Simulation summary

At the r2SCAN level, a Zn atom (bonded to 5 O; 3.78 Å from the defect) at interstitial H (charge -1; as H on metal; nearest metals In at 1.8 Å, In at 2.0 Å, Ga at 3.0 Å, Ga at 3.0 Å and In at 3.1 Å) in amorphous-phase InGaZnO4 (remark: such values missed their lab check; a learned potential made the glass; usually not the lowest form at this charge; includes a lasting rearrangement of the glass) shows an electric quadrupole interaction constant C_Q(⁶⁷Zn) of -20.3 MHz and an electric field gradient asymmetry parameter of 0.70.